First-principles data

[PBE+D3(BJ)] rhombohedral I3Sb, (0001) plane strained biaxially by +1%: static dielectric constant = 16 [experiment: unstrained I3Sb (R-3): static permittivity = 9.1 (at 375 MHz)]